r2SCAN meta-GGA run on AgGdInY in F-43m, #216 finished: interband contribution to ε2 at 0.5 eV = 53, interband contribution to ε2 at 0.75 eV = 56, interband contribution to ε2 at 1 eV = 24, interband contribution to ε2 at 1.25 eV = 19, interband contribution to ε2 at 1.5 eV = 22, interband contribution to ε2 at 2 eV = 15
r2SCAN meta-GGA run on NbWMo3 in C2/m finished: dNN(Mo–Mo) = 2.72 angstrom, shortest W–Mo bond length = 2.72 angstrom, shortest Nb–Mo bond length = 2.76 angstrom
r2SCAN+rVV10 run on SiI3 (disilicon hexaiodide) in R-3, #148 finished: principal EFG component Vzz at the Si site = -3.41 ×10²¹ V/m², asymmetry parameter η of the Si EFG tensor = 0.00, principal EFG component Vzz at the I site = 75.5 ×10²¹ V/m², asymmetry parameter η of the I EFG tensor = 0.02, magnitude of the I quadrupole coupling constant = 1256 MHz, highest NQR transition frequency for I = 377 MHz
r2SCAN meta-GGA run on BiHf12In3 in P4/mmm, #123 finished: mean atoms-in-molecules (AIM) basin volume for Hf = 19.9 Å3, mean atoms-in-molecules (AIM) basin volume for In = 26.1 Å3, mean atoms-in-molecules (AIM) basin volume for Bi = 30.1 Å3